gaseous W(CO)4(py), name: tetracarbonyl(pyridine)tungsten; ωB97X-D3(BJ); largest C–W–N bond angle 160 deg
reaction Ru(dmpd)2* → Ru(CH3C(CH)CHC(CH2)CH3)(dmpd)* + H* on Ru(0001) precovered with 7.5 CO per nm², 1.59 nm² cell, dmpd: 2,4-dimethylpentadienyl; RPBE//rev-vdW-DF2; coverage-induced shift of the transition-state energy from its clean-surface value, both relative to the gas phase 2.38 eV
overall reaction Ti(C6H6)2(g) + 3 SiH2Cl2(g) = TiSi(s) + 2 C6H6(g) + 2 SiHCl3(g) + 2 H2(g); optB88-vdW//rev-vdW-DF2 (remark: this method missed its lab check, putting depositions too far uphill); electronic energy change of the reaction, ΔE -1.60 eV; free energy of reaction, ΔG_r, at 200 °C and a partial pressure of 1 bar for each gas -2.64 eV; free energy of reaction, ΔG_r, at 300 °C and a partial pressure of 1 bar for each gas -2.84 eV; free energy of reaction, ΔG_r, at 400 °C and a partial pressure of 1 bar for each gas -3.04 eV
thermal atomic layer deposition of W on W(110) using W(CH3)6, O3 and H2, pulsed in that order, doses: 10 Pa for 2 s then 100 Pa for 10 s then 100 Pa for 10 s, with 5 s purges; a mean-field microkinetic model on optB88-vdW//rev-vdW-DF2 (worse than guessing on published processes) (remark: this model missed its lab check; the model has no sink for the precursor's carbon, so any that stays limits growth; saturation is unsure, as dense layers rebuild the surface; self-limited growth, with solid W17O47 favoured); net growth per cycle (GPC) of W at 100 °C 2.2 atoms/nm²; net growth per cycle (GPC) of W at 200 °C 2.4 atoms/nm²
α-cristobalite SiO2(101) surface with 4.9 single silanol groups per nm², band of the Si-O stretch of OH bonded to Si (mixed with the motion of the slab's own bonds; bend of OH bonded to Si; the higher in wavenumber of 2 such; 6 modes per cell) at the reacting site after the step Hf-O-H* + HfCl4 → Hf-O-HfCl3* + HCl (earlier: HfCl4 binds at O-H and loses Cl as HCl, then H2O replaces the grafted group's Cl with OH, releasing HCl (three times)), 1.6 nm² supercell; rev-vdW-DF2 (remark: not checked against measurements; the product may have lower forms); infrared intensity I_⊥ (per cell, field perpendicular to the surface plane) 70 km/mol
water-only wet step that hydrolyses the Si-O bond of SiF3-OSi(CH3)3 (silylated oxide or low-k film cluster model), 3 additional explicit water molecules, pure water, associative mechanism; PBE0-D3(BJ)/SMD//B3LYP-D4 (remark: this method missed its lab check; no saddle was found, so a constrained structure stands in for it); free energy of the Si–O bond-forming transition state TS1 relative to the isolated reactants at 25 °C 33.9 kJ/mol
ScF3(100) at its fivefold site, ligand transfer F* + Si(CH3)3(NMe2) → NMe2* + SiF(CH3)3, which hands NMe2 to a top Sc atom (originally bonded to 5 F), 1.62 nm² cell; r2SCAN+rVV10 (remark: this method missed its lab check on barriers; the product has a lower form); overall barrier height with desorption, max(E_j − E_i) for state j after state i 2.52 eV
I-modified H-Si(111) (originally one H on each top Si, 5.2 I/nm² in place of H), recoil ejection of SiI from the surface, kick along the outward normal to the group SiI as a whole, which has 3 Si-Si bonds to the surface and whose Si lies 2.45 Å below the highest atom, 1.15 nm² cell at 0 K, one trajectory after a recoil of 29.17 eV, the departing fragment being the kicked atoms with any ligands that hung on them, less any that have broken away; r2SCAN molecular dynamics; m_sph of the departing fragment at t = 64.91 fs 0.13 μ_B; m_sph of the departing fragment at t = 74.87 fs 0.07 μ_B; m_sph of the departing fragment at t = 124.79 fs 0.50 μ_B
near-interface interstitial H atom in the pseudomorphic In0.5Ga0.5P-on-GaAs(001) stack, distance 0.4 Å into GaAs from interface 1, bonding: 1 P at q = +1, 1 Ga at q = -1; HSE (remark: one site in one model; a metastable level; its depth differs with its charge; this method missed its lab check; includes rebonding); vertical charge transition level above the GaAs VBM (charge 0 → -1) 1.41 eV; E(q = -1, geometry of q = 0) − E(q = -1, relaxed geometry) 0.90 eV; configuration coordinate displacement ΔQ for the 0/-1 transition 7.2 amu^½ Å
the reaction Al(CH3)2* + CoCl2* → Al(CH3)2Cl* + CoCl* on Co(0001); harmonic transition-state theory on rev-vdW-DF2 (remark: this method missed its lab check on barriers; the path may rise further; only an estimate, as no saddle converged; a reactant or product has no intact minimum; further bonds break past the saddle); log10 of the forward rate constant in s⁻¹ at 200 °C, per site at unit coverages 9.7; log10 of the forward rate constant in s⁻¹ at 300 °C, per site at unit coverages 10.2; log10 of the forward rate constant in s⁻¹ at 400 °C, per site at unit coverages 10.5
an extra Mo atom in amorphous SrTiO3, charge +6, Fermi level at mid-gap, mean over cells' lowest sites; r2SCAN+rVV10 on r2SCAN geometries (remark: not checked against measurements; a learned potential made the glass); E_sol (ref. bulk Mo) -0.08 eV; solution energy with a gas-phase Mo atom as reference -6.06 eV
bare θ-TaN(0001), ending in Ta, C atom (in CH3; bonded to 3 H, and to 3 Ta of the surface) of reacted SiMe3Cl (split into C2H6Si (on Ta), CH3 (on Ta) and Cl (on Ta)), surface coverage 1.12 nm⁻²; r2SCAN on r2SCAN+rVV10 geometries (remark: the surface is metastable, as it has a lower form; other products may be lower); ground-state Bader charge of C -0.75 e; atoms-in-molecules (AIM) charge on C with the core vacancy present and its charge counted -1.34 e; ΔN_Bader of the adsorbate (core-hole state minus ground state, overestimates charge transfer) 0.66
reaction IrCp(CO)2* → Ir(CO)2* + (Cp)* on Ir(211) precovered with 7.7 CO per nm², 1.82 nm² surface supercell; harmonic transition-state theory on RPBE//rev-vdW-DF2 (remark: an adsorbate's ring lies on the surface, and has nearly left its metal; an adsorbed state may be short-lived; the saddle has no imaginary mode on a rigid slab; may be too fast, as any rise to the separated fragments isn't counted; the reactant is unbound in this method, so this means little); log10 k_fwd (s⁻¹) at 200 °C 12.0; log10 k_fwd (s⁻¹) at 300 °C 12.1; log10 k_fwd (s⁻¹) at 400 °C 12.3
wurtzite GaN (P63mc), Al on Ga's site next to Mg on Ga's site, charge 0, spin 1/2, about C1 symmetry, nucleus: Mg with 4 N at 2.04 to 2.05 Å, part of the defect, 2.05 Å from the atom with the most spin; HSE (remark: may not be the lowest state of this charge; not fully relaxed; the cell is far too small for this state); C_Q(²⁵Mg) -1.17 MHz; asymmetry of the EFG tensor 0.84; Voronoi spin population of the atom 0.000 electrons; s contribution to the site's PAW-sphere spin magnetisation -0.001 electrons; d-projected spin magnetization within the atom's PAW sphere 0.001 electrons
the reaction CCCHO* → CCCO* + H* on Rh(100); RPBE//rev-vdW-DF2 (remark: not checked against measurements); reaction energy relative to isolated adsorbed species, without coadsorbate interactions -0.15 eV
AlN(0001) with a full mixed monolayer on the first-layer Al atoms (75% OH, 25% H2O), band of the Al-O stretch of OH2 bonded to Al (mixed with the motion of the slab's own bonds; 3 modes per cell), 1.0 nm² supercell; rev-vdW-DF2 (remark: the slab has an unscreened polarization field); mean bond distance of the stretching bonds 1.861 Å